Simulation summary

compound  symmetry  system  functional  remark  result
VP  -  (10-10) slab, ~8 Å thick  PBEsol  -  lattice constant a 3.094 Å; lattice constant b 6.269 Å; mean distance to the nearest neighbour 2.327 Å; height between the outermost atoms 7.179 Å
monoclinic ordered Ge1.5SnSi0.5N4  Pm  -  rev-vdW-DF2  doubtful  hole mass (harmonic mean over directions) 3.447 m_e